According to r2SCAN, tetragonal AuSn₅P₄ (I4/mmm) has an absorptive part of the interband relative permittivity at 0.5 eV of 58, an absorptive part of the interband relative permittivity at 0.75 eV of 40, an absorptive part of the interband relative permittivity at 1 eV of 48, an absorptive part of the interband relative permittivity at 1.25 eV of 50, an absorptive part of the interband relative permittivity at 1.5 eV of 39 and an absorptive part of the interband relative permittivity at 2 eV of 30.